DFT results

TiN (100), bare, H2 adsorbed on a full inhibitor layer of pyrrole (bound by pyrrole → C4H4N* + ½ H2; 3.9 per nm²), 1.78 nm² supercell, gas pressure 10 Pa by transition-state theory on optB88-vdW//r²SCAN+rVV10 (remark: r2SCAN+rVV10 missed its lab check on layers' densities and losses; includes a rearrangement of the surface) → log10 of the equilibrium site occupancy (fraction of sites) by the intact molecule at 250 °C, neglecting reactions -9.7
OH-terminated amorphous HfO₂ (6.7 OH nm⁻²), reaction O-H* + Hf(MeCp)2Me(OMe) → O-Hf(MeCp)2(OMe)* + CH4 (Hf(MeCp)2Me(OMe) = methoxo(methyl)bis(methylcyclopentadienyl)hafnium) at a full inhibitor layer of ethanol (bound by EtOH + OH* → C2H5O* + H2O; 5.9 per nm²), less one molecule per cell,, lateral cell area: 1.19 nm² by HSE06-D3(BJ)//r²SCAN+rVV10 (remark: not checked against measurements; a spectator ligand has slipped on or left its metal; one patch of a glass that a learned potential made) → energy of the transition state with respect to the separated reactants 1.50 eV, Ea from the adsorbed state 2.53 eV, ΔETS = ETS(with inhibitor) − ETS(without inhibitor), best site on each surface 2.17 eV, reaction energy before product desorption, relative to the separated reactants -0.32 eV, reaction energy to the fully separated products, referenced to the separated reactants -0.40 eV
amorphous MoO3 with 4.1 OH per nm² (a model of molybdenum's native oxide), carrying the product of O-H* + Ru(EtCp)(dmpd) → O-Ru(EtCp)* + Hdmpd, H2 adsorbed, lateral cell area: 1.46 nm² by HSE06-D3(BJ)//r²SCAN+rVV10 (remark: not checked against measurements; one patch of a glass that a learned potential made; the precursor's own reaction is doubtful) → adsorption energy of the intact molecule, negative when bound -0.12 eV
Mo(110) with a (2×1) array of threefold-coordinated O adatoms at a coverage of 0.5 ML, reaction MoCl5 → MoCl4* + Cl* at a full inhibitor layer of (dimethylamino)trimethylsilane (bound by SiMe3(NMe2) → SiC3H9* + C2H6N*; 1.1 per nm²), less one molecule per cell,, 1.82 nm² supercell, gas pressure 10 Pa by transition-state theory on optB88-vdW//r²SCAN+rVV10 (remark: not checked against measurements; an upper limit; with estimated vibrations) → log10 of the reaction probability at 400 °C 0.0
bare Ru(0001) slab, reaction Hf(NMe2)4 → Hf(NMe2)3* + NMe2* (Hf(NMe2)4 = tetrakis(dimethylamido)hafnium) at a full inhibitor layer of (dimethylamino)dimethyl(octyl)silane (bound by SiMe2(nOct)(NMe2) → SiC12H28N* + ½ H2; 1.9 per nm²), less one molecule per cell,, lateral cell area: 1.57 nm² by r²SCAN+rVV10 (remark: the reference layer relaxed to a lower form) → TS bond length of the reacting Hf–N pair 2.68 angstrom, TS bond length of the reacting Hf–Ru pair 3.13 angstrom, TS bond length of the reacting N–Ru pair 2.51 angstrom
bare W(110) slab, reaction C7H18NO2Si* → C3H8N* + C4H10O2Si* at a full inhibitor layer of (3-aminopropyl)triethoxysilane (bound by APTES → SiC7H18NO2* + C2H5O*; 1.3 per nm²), lateral cell area: 1.48 nm² by rev-vdW-DF2//r²SCAN+rVV10 (remark: r2SCAN+rVV10 missed its lab check on layers' densities and losses; the products may lie far above their lowest places) → heat of reaction at the DFT energy level (ΔE), to adsorbed products 0.11 eV
bare Cu(111) slab, reaction C8H18O3P* → C8H17* + HO3P* at a full inhibitor layer of octylphosphonic acid (bound by OctPO3H2 → PC8H18O3* + ½ H2; 5.4 per nm²), lateral cell area: 1.48 nm² by r²SCAN+rVV10 (remark: this method missed its lab check on layers' densities and losses; a higher saddle may lie on the way; a surface atom is also pulled from its site; an unconfirmed saddle; other bonds change too) → activation barrier 2.75 eV
α-cristobalite SiO₂(101) surface with 4.9 Cl atoms per nm², reaction Cl* + Hf(MeCp)2Me(OMe) → OMe* + Hf(MeCp)2MeCl (Hf(MeCp)2Me(OMe) = methoxo(methyl)bis(methylcyclopentadienyl)hafnium), 1.63 nm² supercell, gas pressure 10 Pa by transition-state theory on optB88-vdW//r²SCAN+rVV10 (remark: r2SCAN+rVV10 missed its lab check on sticking probabilities; a higher saddle may lie on the way; an unconfirmed saddle; from a constrained structure, not a true saddle) → log₁₀ of the net reaction rate per surface site (s⁻¹) at 150 °C, side reactions ignored -5.7, log₁₀ of the net reaction rate per surface site (s⁻¹) at 250 °C, side reactions ignored -5.4, log₁₀ of the net reaction rate per surface site (s⁻¹) at 350 °C, side reactions ignored -5.2, log₁₀ of the net reaction rate per surface site (s⁻¹) at 450 °C, side reactions ignored -5.0
disordered RuO₂ layer on Ru(0001), with 3.8 OH per nm² (a model of ruthenium's native oxide), inhibitor layer of butylphosphonic acid (bound by BuPO3H2 + OH* → PC4H10O3* + H2O), lateral cell area: 1.57 nm² by RPBE//r²SCAN+rVV10 (remark: r2SCAN+rVV10 missed its lab check on layers' densities and losses; its electronic state is in doubt; one patch of a glass that a learned potential made; sensitive to the site) → incremental reaction energy per molecule from 0 to 0.6 molecules per nm² -0.57 eV